Crystal; Symmetry; Functional; Remark; Tl2O2ClBr–Tl2O2ClI mixing energy (Pmm2 endmembers as reference) [meV per atom]
Tl4O4Cl2IBr; Fmm2; r²SCAN+rVV10; doubtful: it includes the strain energy of another functional's geometry; -3.461